compound & symmetry & case & method & remark & thermoelectric power (TEP) at 600 K with doping of 1e+18 per cubic centimetre [uV/K] & thermoelectric power (TEP) at 600 K with doping of 1e+19 per cubic centimetre [uV/K] & thermoelectric power (TEP) at 600 K with doping of 1e+20 per cubic centimetre [uV/K] & thermoelectric power (TEP) at 600 K with doping of 1e+21 per cubic centimetre [uV/K] \\
\hline
YTiO$_{3}$F & C2/m & CB electrons & HSE06 with spin–orbit coupling & The electrons are so heavy that they may hop rather than move in bands, which the calculation assumes & -775 & -577 & -378 & -173 \\